Simulation summary

| crystal | symmetry | theory | hole effective mass at 30° from the normal to the ac plane [m0] | hole effective mass mh* at 21° from [100] [m0] | effective hole mass 2° away from the [1−1−1] direction [m0] |
|---|---|---|---|---|---|
| triclinic CdAlCl4 | P-1, no. 2 | r2SCAN+rVV10 | 4.1 | 6.8 | 12 |